{"formula": "YFeSi", "sg": "Pnma", "xc": "r²SCAN", "magnetic moment [μB per atom]": 0.00}
{"formula": "LuInBr6", "sg": "C2", "xc": "r2SCAN+rVV10", "electron effective mass [electron masses]": 0.90}